First-principles data

Calculations on monoclinic TaV8Mo (C2/m, monoclinic) with hybrid DFT (HSE06) yield a D(E) averaged from about 0.4 eV below to about 0.4 eV above E_F of 0.975 states/eV per atom and an energy relative to the composition-weighted average of V9Mo and Ta9Mo in their C2/m forms of 16.15 meV atom⁻¹. Calculations on a germanium-on-iron substitution (GeFe) (next to 8 Fe) in cubic Fe11Si5 (Pm-3m, cubic) (substitution level 1/22) with DFT-PBEsol yield a D(E) averaged from about 0.4 eV below to about 0.4 eV above E_F of 0.678 states/eV per atom, a near-E_F spin polarization of 37.12 %, a total spin magnetic moment of the cell of 20.03 Bohr magnetons and a maximum atom-resolved spin moment of 2.607 Bohr magnetons. With DFT-PBEsol, we obtain for a (10-11)-oriented surface of rhombohedral V7Co6 (R-3m, rhombohedral) (slab thickness = 4.0 Å) a vacuum work function of 4.4 eV. Calculations on Cu substituting for Ni (site 3 of 3) in MnFe4Pt2Ni3 (P4mm) (6.67% Cu) with r²SCAN+rVV10 yield a D(E) averaged from about 0.4 eV below to about 0.4 eV above E_F of 0.652 states/eV per atom, a near-E_F spin polarization of -57.72 %, a total spin magnetic moment of the cell of 94.52 Bohr magnetons and a maximum atom-resolved spin moment of 3.715 Bohr magnetons. With HSE12s, we obtain for a thin (10-10)-oriented layer of ordered TaW4.5Mo0.5 (≈8-Å-thick layer, film plane {211} in the underlying cubic frame, outermost W exchanged for Nb) a vacuum work function of 3.6 eV. Calculations on an arsenic-on-lead substitution (AsPb) in tetragonal PtPb2 (I4/mcm, tetragonal) (substitution level 1/16) with hybrid DFT (HSE06) (remark: doubtful: it includes the strain energy of another functional's geometry) yield a substitutional energy of 0.4 eV. Calculations on a phosphorus-on-nitrogen substitution (PN) in tetragonal Ca2PtAuN (P4/mmm, tetragonal) (substitution level 1/8) with DFT (r2SCAN) yield a D(E) averaged from about 0.4 eV below to about 0.4 eV above E_F of 0.421 states/eV per atom. With DFT (r2SCAN), we obtain for S substituting for O in Ba2MgMoO6 (Fm-3m) (1 in 24) a ⟨d⟩ from the doped site to its 2 NNs of 2.313 Å and a volume change per atom of 3.718 %. Calculations on a neutral Sc-on-Sn antisite in MgSc2Sn2 (P4/mbm) (30-atom cell) with MGGAC yield a D(E) averaged from about 0.4 eV below to about 0.4 eV above E_F of 0.548 states/eV per atom. With HISS, we obtain for cubic HfTiMoCo (F-43m, cubic) a D(E) averaged from about 0.4 eV below to about 0.4 eV above E_F of 0.433 states/eV per atom. With r²SCAN+D3(BJ)-ATM, we obtain for a phosphorus-on-oxygen substitution (PO) (3-fold site) in M-type LuTaO4 (C2/c, monoclinic) (substitution level 1/16) a substitutional energy of 8.0 eV. With MACE-MPA-0 (machine-learned potential), we obtain for trigonal InAl3As2Sb2 (P3m1, trigonal) a bulk modulus B of 53 GPa.